r2SCAN run on wurtzite AlN (P63mc), Ga on Al's site next to Si on Al's site, charge -1 finished: Bader partial charge q on one aluminum atom lying 4.0 Å from the defect center = 2.41 e, Bader partial charge q on one nitrogen atom lying 4.1 Å from the defect center = -2.38 e, mean Bader charge on 2 Al atoms at 4.4 Å from the defect centre = 2.41 e, Bader partial charge q on one nitrogen atom lying 4.5 Å from the defect center = -2.41 e, mean Bader charge on 2 Al atoms at 4.6 Å from the defect centre = 2.41 e, Bader partial charge q on one nitrogen atom lying 5.7 Å from the defect center = -2.40 e
r2SCAN run on α-Al2O3 (R-3c), N on O's site next to Si on Al's site, charge -2 finished: Bader partial charge q on one aluminum atom lying 3.0 Å from the defect center = 2.45 e, Bader partial charge q on one oxygen atom lying 3.0 Å from the defect center = -1.65 e, Bader partial charge q on one aluminum atom lying 3.3 Å from the defect center = 2.52 e, Bader partial charge q on one oxygen atom lying 3.5 Å from the defect center = -1.69 e, Bader partial charge q on one oxygen atom lying 3.6 Å from the defect center = -1.67 e
r2SCAN on r2SCAN+rVV10 geometries run on bare Al(111), Al atom (in C4H10AlO; bonded to O and C, and to 2 Al of the surface) of the adsorbed product of the step AlMe2(OiPr) → AlMe(OiPr)* + Me*, coverage 0.91 per nm² (remark: the product may have lower forms) finished: ground-state partial charge on Al from Bader analysis = 1.40 e, Bader charge of Al with the core hole (hole charge included) = 0.40 e, Bader electrons gained by the adsorbate upon core-hole creation (overestimates the charge transfer) = 1.80